DFT results

- ScGa2AlN4 (space group Pmm2, orthorhombic): TPSS computed band gap 2.43 eV
- Al4N3P (space group Cm, monoclinic): r²SCAN computed band gap 0.81 eV